Simulation summary

[vdW-DF2] FrAu3Se2 (P-3m1), Ag substituting for Au, 1 in 18 (remark: doubtful: it relaxed to a cell whose proportions differ from the given one's by over 8%): substitution energy = 0.1 eV
[LDA] CdAt3 (C2), Te substituting for At (site 1 of 4), 1 in 24 (remark: doubtful: it includes the strain energy of another functional's geometry): substitution energy = 1.3 eV
[mBEEF] Pt2Ni12Ge7 (P-6), In substituting for Ge (site 1 of 3), 1 in 14 (remark: doubtful: it includes the strain energy of another functional's geometry): substitution energy = 1.5 eV
[r²SCAN] Cu4RhTa (F-43m), Fe_{Rh} defect, 1 in 4: substitution energy = 1.7 eV
[SG4] clinopyroxene MgGeO3, Pt_{Mg} defect (site 1 of 2), 1 in 8: substitution energy = 7.6 eV
[PET-OMAD-S+D3(BJ) (machine-learned potential)] ZrSnS3Se (C2/m), In substituting for Sn (next to 4 S and 2 Se), 1 in 4: substitution energy = 0.5 eV
[r²SCAN] Co3Si (I4/mcm), Ga_{Si} defect, 1 in 8 (remark: doubtful): substitution energy = 0.7 eV
[GGA-PBEsol] AgPd6Pt (P4/mmm), Fe_{Pt} defect, 1 in 4: substitution energy = -0.5 eV
[r²SCAN] stannite ZnCu2SiTe4, Sb_{Te} defect, 1 in 16 (remark: doubtful): substitution energy = 0.8 eV
[rMS-RPBEl] SnSb2Te4 (R-3m), Hf_{Sb} defect, 1 in 8 (remark: doubtful: it includes the strain energy of another functional's geometry): substitution energy = -1.2 eV
[HSE] HgK2GeSe4 (I-42m), S_{Se} defect, 1 in 16: substitution energy = 0.0 eV
[TM] cubic AlF3, Ge_{Al} defect, 1 in 16 (remark: doubtful: it includes the strain energy of another functional's geometry): substitution energy = 7.4 eV
[TPSS] AlB2-type TaB2, Nb_{Ta} defect, 1 in 8 (remark: doubtful: it includes the strain energy of another functional's geometry): substitution energy = -0.2 eV
[GGA-PBEsol] TiRh3 (Pm-3m), Mo substituting for Ti, 1 in 8: substitution energy = 1.2 eV
[r²SCAN] LaIrO4 (P21/c), Rh substituting for Ir, 1 in 4 (remark: doubtful: the cells may be in different spin or electronic states, so their differences needn't come from the stated change): substitution energy = -0.3 eV
[MACE-MPA-0 (machine-learned potential)] Sr2Ag3Zn4Sn (C222), Ga substituting for Zn (site 1 of 3), 1 in 12: substitution energy = -0.2 eV